DFT results

DFT (PBE) gives InAl₂N₃ [Immm] (remark: doubtful) an effective mass of electrons of 0.34 mₑ.

DFT (PBE) predicts that L21 Ni₂MnGa (+1% equibiaxial strain in (001)) has a net spin moment of 1.03 μB/atom. As measured, unstrained Ni2MnGa (L21, Fm-3m) has a saturation moment per atom of 1.04 μB (spontaneous magnetisation at 4.2 or 5 K).